Relaxed structures from a DFT study of Cu on In's site at the In core of the 90° Shockley partial in InP (F-43m)

They can include metastable forms and reference structures, such as a clean host or a free molecule. Learned potentials proposed many of the starting structures, and made any amorphous part.

The defect in the dipole's cell (CuIn287P288, charge +2), relaxed in r2SCAN:
576
Lattice="20.4103 -20.5032 0.021 22.9027 20.5032 -0.0398 0 0 16.707" pbc="T T T"
P 11.416 -10.687 0.021
P 21.132 -7.269 0.004
P 28.3 -7.25 0.004
In 8.981 -6.36 0.009
In 23.542 -6.406 0.001
In 30.7 -6.414 0.026
P 30.78 -3.851 0.01
P 37.706 -3.918 -0.003
P 8.925 -3.786 0.006
P 23.68 -3.842 -0.004
In 14.909 0.675 0.004
P 36.894 2.934 -0.012
P 22.032 2.982 -0.014
In 17.335 3.902 0
In 24.461 3.863 -0.016
P 31.878 6.348 0.036
P 17.411 6.439 0.008
P 24.584 6.418 -0.008
In 34.306 7.232 -0.009
In 12.654 7.303 -0.007
In 19.816 7.279 -0.002
In 27.01 7.265 -0.003
P 12.653 9.832 -0.001
P 19.836 9.83 0.004
P 27.055 9.829 -0.009
In 15.05 10.654 0.037
In 22.236 10.695 -0.01
In 29.477 10.685 0.003
P 22.196 13.255 -0.017
P 29.466 13.257 -0.018
In 17.402 14.039 -0.004
In 24.603 14.109 -0.024
In 31.861 3.77 0.11
P 15.013 13.197 0.091
In 33.187 -3.077 0.288
P 33.94 -0.608 0.9
P 36.016 -0.622 1.737
In 12.664 -6.355 2.043
P 12.73 -3.772 1.969
P 30.03 -0.492 2.007
In 25.341 0.444 1.989
In 40.903 0.448 2.013
In 11.542 0.639 1.97
In 6.779 3.907 2.033
In 9.056 7.32 2.045
In 23.249 17.515 2.038
P 22.917 20.066 1.992
P 17.656 -17.508 2.077
In 20.07 -16.653 2.075
P 19.929 -14.099 2.085
P 27.093 -14.056 2.066
In 15.035 -13.276 2.094
In 22.335 -13.248 2.08
P 15.034 -10.693 2.09
P 22.29 -10.69 2.086
P 29.447 -10.649 2.085
In 31.856 -9.868 2.098
In 10.208 -9.793 2.112
In 17.461 -9.831 2.093
In 24.689 -9.829 2.083
P 17.505 -7.257 2.097
P 24.717 -7.271 2.086
P 31.845 -7.336 2.097
P 10.225 -7.204 2.099
In 19.935 -6.412 2.091
In 27.112 -6.413 2.087
P 27.214 -3.856 2.078
P 5.261 -3.811 2.099
P 20.072 -3.845 2.091
In 36.521 -3.134 2.1
In 15.22 -2.996 2.059
In 22.504 -2.977 2.079
In 29.613 -3.033 2.093
In 7.682 -2.915 2.113
P 7.395 -0.354 2.136
P 15.708 -0.443 2.099
P 22.884 -0.43 2.051
In 4.899 0.435 2.076
In 18.17 0.437 2.086
P 4.43 2.969 2.06
P 18.456 2.983 2.083
P 25.679 2.989 2.06
P 11.37 3.14 2.077
In 35.553 3.709 2.076
In 28.143 3.818 2.07
In 13.77 3.947 2.136
In 20.872 3.854 2.078
P 35.511 6.305 2.066
P 20.987 6.409 2.086
P 28.229 6.384 2.078
P 13.826 6.475 2.094
In 30.667 7.223 2.128
In 16.235 7.275 2.105
In 23.394 7.281 2.082
P 16.244 9.816 2.119
P 23.435 9.84 2.08
P 30.698 9.806 2.092
In 18.638 10.67 2.094
In 25.848 10.698 2.078
P 18.594 13.221 2.092
P 25.826 13.262 2.067
In 20.983 14.092 2.072
In 28.244 14.126 2.07
P 20.86 16.649 2.051
In 34.229 -6.522 2.225
P 33.032 2.88 2.248
P 34.17 -3.986 2.412
In 32.342 0.415 2.645
P 12.349 -0.506 4.045
P 39.611 -0.43 4.037
In 28.799 0.426 4.038
In 37.118 0.427 3.984
In 11.601 -2.993 4.13
P 3.604 -0.444 4.106
P 26.402 -0.435 4.131
In 1.185 0.431 4.116
P 36.871 2.969 4.143
In 39.314 3.835 4.122
P 10.246 6.542 4.144
P 24.459 16.651 4.132
In 19.656 17.531 4.126
P 21.251 -17.525 4.168
In 23.645 -16.663 4.167
P 16.287 -14.106 4.177
P 23.517 -14.111 4.173
In 18.709 -13.251 4.174
In 25.903 -13.246 4.172
P 11.419 -10.7 4.19
P 18.677 -10.687 4.178
P 25.855 -10.697 4.175
In 13.834 -9.794 4.177
In 21.093 -9.836 4.176
In 28.243 -9.848 4.175
P 21.13 -7.273 4.177
P 28.243 -7.312 4.177
P 13.858 -7.208 4.165
In 30.656 -6.576 4.19
In 16.3 -6.376 4.183
In 23.539 -6.411 4.174
In 9.022 -6.283 4.191
P 30.635 -4.056 4.166
P 37.718 -3.893 4.199
P 16.406 -3.797 4.191
P 23.666 -3.85 4.169
P 9.048 -3.671 4.191
In 3.959 -2.993 4.169
In 18.877 -2.981 4.178
In 26.073 -2.984 4.163
P 19.253 -0.432 4.213
In 21.714 0.435 4.161
P 29.338 2.943 4.181
P 14.927 3.004 4.175
P 22.047 2.982 4.162
P 7.87 3.109 4.154
In 17.325 3.861 4.186
In 24.475 3.851 4.151
In 10.219 4.022 4.195
P 31.872 6.34 4.24
P 17.403 6.408 4.189
P 24.597 6.413 4.163
In 34.308 7.216 4.16
In 12.651 7.319 4.183
In 19.804 7.263 4.177
In 27.021 7.27 4.163
P 19.829 9.815 4.178
P 27.071 9.839 4.162
P 12.644 9.851 4.179
In 15.054 10.634 4.215
In 22.227 10.683 4.169
In 29.495 10.71 4.172
P 22.184 13.24 4.16
P 29.503 13.293 4.155
In 17.404 14.055 4.186
In 24.587 14.094 4.151
In 14.696 0.467 4.265
In 8.391 0.6 4.339
In 31.842 3.761 4.33
P 15.033 13.17 4.265
In 32.923 -3.113 4.489
P 32.24 -0.627 5.128
In 10.828 0.617 5.732
P 30.157 -0.625 5.946
P 36.142 -0.496 6.129
In 40.859 0.433 6.136
In 29.575 -3.119 6.24
P 7.005 -0.455 6.23
In 25.294 0.456 6.245
P 11.426 3.063 6.198
In 28.104 3.845 6.242
P 35.563 6.394 6.25
In 9.047 7.325 6.242
In 25.841 10.673 6.25
P 25.802 13.233 6.238
In 20.981 14.099 6.245
In 28.215 14.085 6.236
P 20.849 16.658 6.22
In 23.238 17.522 6.216
P 22.902 20.077 6.171
P 17.626 -17.52 6.257
In 20.045 -16.666 6.261
P 19.916 -14.109 6.267
P 27.083 -14.061 6.278
In 22.323 -13.258 6.268
In 15.079 -13.231 6.269
P 15.052 -10.66 6.267
P 22.281 -10.698 6.268
P 29.444 -10.643 6.269
In 31.851 -9.851 6.29
In 10.212 -9.8 6.277
In 17.477 -9.815 6.265
In 24.68 -9.839 6.269
P 24.704 -7.283 6.266
P 31.846 -7.315 6.299
P 10.227 -7.213 6.273
P 17.515 -7.248 6.265
In 19.942 -6.406 6.265
In 27.102 -6.442 6.27
In 12.663 -6.342 6.279
P 5.202 -3.863 6.253
P 27.179 -3.889 6.262
P 12.73 -3.753 6.302
P 20.075 -3.844 6.264
In 7.607 -2.952 6.251
In 22.504 -2.979 6.26
In 36.517 -3.043 6.272
In 15.222 -2.931 6.31
P 22.864 -0.431 6.265
In 4.639 0.42 6.256
In 18.072 0.435 6.33
P 4.381 2.974 6.25
P 18.467 2.974 6.272
P 25.654 2.997 6.253
In 20.877 3.843 6.257
In 35.651 3.834 6.274
In 6.737 3.897 6.261
In 13.805 3.901 6.269
P 13.832 6.444 6.251
P 20.988 6.401 6.261
P 28.216 6.404 6.26
In 30.653 7.246 6.304
In 16.23 7.269 6.281
In 23.395 7.266 6.252
P 16.243 9.812 6.301
P 23.428 9.824 6.254
P 30.694 9.819 6.267
In 18.638 10.66 6.267
P 18.6 13.21 6.265
In 34.24 -6.513 6.368
P 33.223 2.938 6.427
P 34.196 -3.971 6.482
P 15.61 -0.386 6.459
In 33.854 0.463 6.812
P 10.536 -0.462 8.036
In 29.101 0.436 8.188
In 37.385 0.401 8.165
P 8.853 -3.847 8.343
P 23.678 -3.841 8.347
In 3.965 -2.995 8.346
In 26.085 -2.958 8.343
In 11.26 -2.927 8.281
P 26.602 -0.428 8.252
P 39.783 -0.448 8.275
In 1.15 0.423 8.346
In 8.155 0.384 8.318
P 36.894 2.931 8.343
P 7.94 2.959 8.299
P 29.374 2.974 8.308
In 39.312 3.845 8.322
In 10.268 3.938 8.278
In 24.461 3.858 8.345
P 24.581 6.412 8.349
P 10.248 6.475 8.306
In 34.307 7.23 8.342
In 12.645 7.292 8.329
P 12.646 9.824 8.341
P 27.044 9.814 8.345
In 22.235 10.693 8.342
P 22.185 13.25 8.335
P 29.437 13.224 8.331
In 17.401 14.038 8.349
In 24.589 14.098 8.326
P 24.46 16.655 8.306
In 19.656 17.498 8.319
P 21.245 -17.527 8.357
In 23.64 -16.663 8.368
P 16.29 -14.099 8.361
P 23.524 -14.106 8.361
In 18.71 -13.246 8.358
In 25.908 -13.22 8.369
P 11.417 -10.69 8.37
P 18.677 -10.683 8.355
P 25.88 -10.668 8.361
In 13.836 -9.805 8.363
In 21.092 -9.832 8.356
In 28.271 -9.802 8.36
P 21.132 -7.269 8.353
P 28.3 -7.25 8.36
P 13.876 -7.225 8.36
In 8.946 -6.404 8.359
In 16.316 -6.395 8.363
In 23.542 -6.404 8.354
In 30.7 -6.415 8.377
P 30.782 -3.851 8.361
P 37.706 -3.918 8.351
P 16.443 -3.831 8.373
In 18.894 -2.992 8.363
P 3.587 -0.448 8.402
P 19.253 -0.446 8.399
In 21.684 0.436 8.354
P 22.036 2.98 8.354
P 14.98 3.091 8.353
In 17.355 3.905 8.358
P 31.878 6.347 8.388
P 17.43 6.445 8.363
In 19.825 7.286 8.351
In 27.006 7.253 8.352
P 19.838 9.834 8.357
In 15.044 10.65 8.388
In 29.466 10.66 8.357
P 15.011 13.195 8.442
In 31.861 3.769 8.461
In 33.189 -3.078 8.64
In 14.447 0.593 8.582
P 33.944 -0.608 9.251
In 11.931 0.646 9.841
P 36.019 -0.623 10.091
In 25.358 0.444 10.343
P 17.651 -17.511 10.441
In 20.062 -16.654 10.449
P 19.925 -14.1 10.446
P 27.111 -14.106 10.438
In 15.032 -13.28 10.45
In 22.33 -13.247 10.448
P 15.035 -10.698 10.449
P 22.289 -10.689 10.443
P 29.449 -10.67 10.438
In 31.854 -9.872 10.443
In 17.462 -9.839 10.446
In 24.687 -9.827 10.447
P 17.513 -7.27 10.449
P 24.717 -7.27 10.441
P 31.844 -7.339 10.447
P 10.228 -7.208 10.443
In 19.939 -6.42 10.445
In 27.113 -6.412 10.442
In 12.647 -6.276 10.413
P 20.082 -3.857 10.448
P 27.216 -3.855 10.429
P 5.215 -3.845 10.441
P 12.688 -3.671 10.353
In 22.508 -2.98 10.435
In 29.615 -3.034 10.445
In 15.213 -2.934 10.438
P 30.032 -0.493 10.356
P 22.91 -0.436 10.408
In 40.894 0.446 10.393
P 4.445 2.968 10.425
P 25.683 2.989 10.419
P 11.418 3.111 10.36
In 35.552 3.708 10.429
In 6.825 3.844 10.398
In 20.861 3.847 10.444
In 28.146 3.817 10.426
In 13.771 4.008 10.377
P 35.509 6.305 10.419
P 20.983 6.402 10.442
P 28.229 6.383 10.434
P 13.837 6.527 10.433
In 9.069 7.294 10.4
In 16.246 7.294 10.445
In 23.388 7.273 10.438
P 23.426 9.831 10.434
P 30.7 9.802 10.446
In 18.643 10.678 10.447
In 25.839 10.683 10.431
P 18.595 13.228 10.447
P 25.806 13.245 10.419
In 20.983 14.093 10.428
In 28.222 14.096 10.419
P 20.858 16.649 10.409
In 23.247 17.512 10.4
P 22.904 20.063 10.407
In 10.213 -9.795 10.461
In 36.522 -3.135 10.455
In 7.636 -2.984 10.458
In 4.824 0.426 10.477
In 18.105 0.426 10.508
P 18.454 2.971 10.452
In 30.669 7.221 10.482
P 16.25 9.832 10.47
In 34.227 -6.524 10.578
P 7.296 -0.431 10.552
P 15.675 -0.414 10.594
P 33.031 2.88 10.601
P 34.17 -3.987 10.764
In 32.344 0.414 10.995
In 37.109 0.427 12.342
P 39.598 -0.433 12.406
P 11.5 -0.235 12.358
In 28.809 0.427 12.391
P 21.276 -17.523 12.532
In 23.675 -16.667 12.535
P 16.284 -14.111 12.532
P 23.528 -14.114 12.533
In 18.705 -13.254 12.531
In 25.921 -13.262 12.529
P 11.416 -10.698 12.545
P 18.678 -10.693 12.531
P 25.863 -10.709 12.53
In 28.25 -9.858 12.527
In 13.826 -9.783 12.524
In 21.091 -9.839 12.531
P 21.135 -7.279 12.53
P 28.245 -7.319 12.53
P 13.851 -7.193 12.507
In 30.658 -6.58 12.543
In 16.304 -6.393 12.531
In 23.54 -6.41 12.528
In 9.007 -6.329 12.533
P 30.636 -4.059 12.519
P 23.674 -3.852 12.522
P 16.412 -3.828 12.533
P 9.002 -3.741 12.52
In 3.971 -3.004 12.532
In 18.878 -3 12.531
In 26.079 -2.983 12.517
In 11.463 -2.816 12.466
P 3.648 -0.452 12.55
P 26.416 -0.436 12.485
In 1.216 0.433 12.515
In 21.757 0.433 12.519
In 8.672 0.531 12.523
P 29.342 2.944 12.537
P 8.032 3.015 12.488
P 14.836 3.045 12.489
P 22.048 2.982 12.524
P 36.865 2.968 12.499
In 17.266 3.843 12.517
In 39.308 3.833 12.481
In 24.476 3.851 12.51
In 10.367 3.98 12.512
P 17.387 6.398 12.535
P 24.594 6.411 12.519
P 10.273 6.509 12.491
In 34.307 7.218 12.514
In 12.655 7.344 12.522
In 19.791 7.255 12.525
In 27.018 7.265 12.519
P 19.826 9.81 12.531
P 27.063 9.832 12.516
P 12.645 9.872 12.53
In 22.224 10.68 12.523
In 29.486 10.696 12.525
P 22.185 13.238 12.516
P 29.486 13.274 12.505
In 17.405 14.058 12.541
In 24.589 14.092 12.508
P 24.467 16.65 12.491
In 19.657 17.531 12.485
P 37.718 -3.892 12.556
P 19.319 -0.461 12.554
In 14.274 0.546 12.552
P 31.873 6.341 12.595
In 15.058 10.642 12.566
P 15.034 13.176 12.62
In 31.844 3.762 12.685
In 32.923 -3.115 12.843
P 32.241 -0.628 13.48
P 30.16 -0.627 14.301
Cu 11.434 0.748 14.4
P 36.133 -0.498 14.484
In 40.86 0.435 14.496
P 22.903 20.073 14.538
P 17.632 -17.517 14.61
In 20.054 -16.666 14.614
P 19.917 -14.109 14.621
P 27.124 -14.102 14.613
In 22.324 -13.257 14.619
In 15.074 -13.232 14.619
P 15.05 -10.663 14.608
P 22.282 -10.698 14.621
P 29.453 -10.655 14.62
In 31.856 -9.851 14.649
In 10.213 -9.797 14.635
In 17.477 -9.825 14.618
In 24.68 -9.836 14.613
P 17.521 -7.262 14.612
P 24.705 -7.281 14.618
P 10.226 -7.209 14.626
In 19.946 -6.418 14.617
In 27.104 -6.443 14.621
In 12.648 -6.303 14.602
P 20.086 -3.858 14.612
P 27.181 -3.89 14.616
P 5.247 -3.833 14.615
P 12.681 -3.707 14.586
In 29.576 -3.121 14.594
In 7.673 -2.972 14.601
In 15.183 -2.992 14.624
In 22.513 -2.985 14.612
In 36.515 -3.043 14.627
P 7.396 -0.41 14.566
P 15.555 -0.423 14.572
P 22.899 -0.44 14.618
In 4.903 0.429 14.588
In 18.082 0.431 14.581
In 25.318 0.457 14.602
P 4.474 2.968 14.589
P 11.423 2.984 14.57
P 18.425 2.975 14.609
P 25.662 2.999 14.608
In 6.851 3.846 14.591
In 20.853 3.843 14.604
In 28.11 3.848 14.597
In 35.646 3.835 14.629
In 13.713 3.97 14.557
P 20.978 6.4 14.613
P 28.219 6.407 14.615
P 35.559 6.394 14.604
P 13.831 6.494 14.608
In 9.079 7.311 14.585
In 16.235 7.282 14.622
In 23.389 7.268 14.606
P 23.431 9.829 14.609
P 30.694 9.824 14.622
In 18.644 10.665 14.619
In 25.846 10.684 14.605
P 18.605 13.213 14.619
P 25.82 13.249 14.595
In 20.987 14.101 14.6
In 28.238 14.105 14.593
P 20.858 16.66 14.576
In 23.25 17.522 14.576
P 31.846 -7.315 14.656
In 34.24 -6.513 14.723
In 30.654 7.25 14.66
P 16.247 9.822 14.654
P 34.194 -3.971 14.838
P 33.22 2.938 14.782
In 33.848 0.463 15.169
P 11.086 -0.306 16.41
In 29.104 0.435 16.545
In 37.377 0.403 16.516
P 39.771 -0.45 16.622
P 26.607 -0.43 16.616
In 10.32 3.968 16.603
P 21.276 -17.525 16.693
In 23.675 -16.669 16.692
P 16.288 -14.096 16.711
P 23.536 -14.11 16.699
In 18.709 -13.244 16.71
In 25.917 -13.218 16.681
P 18.676 -10.681 16.711
P 25.883 -10.666 16.698
In 13.837 -9.811 16.701
In 21.091 -9.831 16.708
In 28.275 -9.801 16.704
P 13.876 -7.232 16.671
In 16.317 -6.408 16.7
P 16.443 -3.838 16.688
In 4.003 -2.979 16.707
In 18.899 -2.998 16.697
In 26.087 -2.959 16.697
In 11.346 -2.866 16.652
P 3.702 -0.424 16.682
P 19.252 -0.448 16.675
In 1.228 0.429 16.662
In 21.693 0.437 16.678
In 8.523 0.463 16.678
P 7.995 2.989 16.692
P 29.376 2.974 16.663
P 14.884 3.161 16.692
In 39.311 3.848 16.671
P 10.262 6.496 16.678
P 24.491 16.67 16.662
In 19.656 17.498 16.67
